Simulation summary

According to HSE06, Ba1 Cu2 O2 (I4_1/amd, #141) has a computed E_gap of 2.6 eV. According to r2SCAN+rVV10, rhombohedral KTbS2(10-14) on an orthorhombic CsPbBr3(010) substrate has an interfacial work of separation of 0.616 J m⁻², a shortest nearest-neighbour distance across the interface of 2.78 Å and an interface dipole of -0.996 eV. At the r2SCAN+rVV10 level, cubic LaPt2(111) on an orthorhombic Ni2Si(001) substrate shows an interfacial work of separation of 3.38 J m⁻², a shortest nearest-neighbour distance across the interface of 2.38 Å and a contact potential difference Φ(LaPt2) − Φ(Ni2Si) of -1.16 eV. At the r2SCAN+rVV10 with HSE06 band edges level, tetragonal LaOF(100) on a cubic VFeSb(110) substrate, coincidence cell 3 shows a valence band step from VFeSb to LaOF of -3.54 eV and a conduction band step from VFeSb to LaOF of 1.41 eV. At the r2SCAN+rVV10 with HSE06 band edges level, cubic SiGe(110) on a cubic RuS2(100) substrate shows a valence band step from RuS2 to SiGe of 1.44 eV and a conduction band step from RuS2 to SiGe of 0.698 eV. At the a dielectric-dependent hybrid + SOC level, the junction between β-(Al0.75In0.25)2O3 and β-AlIn0.25Ga0.75O3, coherently strained to (001)-oriented β-AlIn0.25Ga0.75O3 (remark: this method failed a lab check: barrier for holes) shows a valence band step from β-AlIn0.25Ga0.75O3 to β-(Al0.75In0.25)2O3 of -0.137 eV. According to r2SCAN+rVV10 with HSE06 band edges, P-4m2 InGaP2(100) [zincblende (110)] on P-3m1 CaMg2Sb2(0001) has a valence band step from CaMg2Sb2 to InGaP2 of -0.610 eV and a conduction band step from CaMg2Sb2 to InGaP2 of -0.00372 eV. According to r2SCAN+rVV10 with HSE06 band edges, anti-K2NiF4-type Ca4P2O(001) on a hexagonal MoTe2(0001) substrate has a valence band step from MoTe2 to Ca4P2O of 0.555 eV and a conduction band step from MoTe2 to Ca4P2O of 1.38 eV. According to r2SCAN+rVV10, P4/mmm MnPt(001) on P-6m2 WC(10-10) has an interfacial work of separation of 4.62 J m⁻², a shortest nearest-neighbour distance across the interface of 2.07 Å and a contact potential difference Φ(MnPt) − Φ(WC) of -1.12 eV. According to r2SCAN+rVV10 with HSE06 band edges, rhombohedral CuGaO2(01-12) on an orthorhombic Sr2In2O5(100) substrate, coincidence cell 2 has a valence band step from Sr2In2O5 to CuGaO2 of 0.984 eV and a conduction band step from Sr2In2O5 to CuGaO2 of 1.13 eV. At the r2SCAN+rVV10 with HSE06 band edges level, hexagonal LaSeF(10-10) on a tetragonal SnF4(001) substrate shows a valence band step from SnF4 to LaSeF of 5.36 eV and a conduction band step from SnF4 to LaSeF of 2.27 eV. According to r2SCAN+rVV10 with HSE06 band edges, P-3m1 SrMg2Bi2(0001) on P42/mnm CoF2(101) has a valence band step from CoF2 to SrMg2Bi2 of 3.41 eV and a conduction band step from CoF2 to SrMg2Bi2 of -0.995 eV.